Computed values

Q: What does r²SCAN+rVV10 on rescaled rev-vdW-DF2 geometries give for outward hopping of atomic Si at the Ir(111) facet (1.7 Si atoms/nm², from its most stable site 2.15 to 4.3 Å deep to that on the surface) (remark: not checked against measurements; metastable, as a structure with a displaced host atom lies over 1 eV lower; the saddle leads to a state with a displaced host atom; not the effective barrier, as the route passes a lower minimum that would trap the atom)?
A: The saddle-point energy relative to the initial site, ZPE not included is 0.04 eV.

Q: What does rev-vdW-DF2 give for outward diffusion of H at the Ni/Si-terminated NiSi(010) surface (axes b < a < c, the most weakly bound atom of an adsorbed layer of 10.4 H atoms/nm² (6 per cell), with the others left on the surface, from its most stable site 2.15 to 4.3 Å deep to that up to 2.15 Å deep) (remark: not checked against measurements; not the effective barrier, as the route passes a lower minimum that would trap the atom)?
A: The saddle-point energy relative to the initial site, ZPE not included is 0.17 eV.